Computed values

compound & space group & theory & result \\
\hline
SrMgAl$_2$ & R3m & SevenNet-l3i5 (machine-learned potential) & shear modulus (VRH average) 18.81 GPa; Young's modulus (Voigt–Reuss–Hill average) 49.16 GPa; elastic stiffness coefficient c$_{11}$ 82.15 GPa; elastic stiffness coefficient c$_{12}$ 39.04 GPa; elastic stiffness coefficient c$_{13}$ 25.36 GPa; elastic stiffness coefficient c$_{33}$ 52.96 GPa \\
TaNb5S6 & P-31m & HSE06 & calculated energy band gap 0.00 eV \\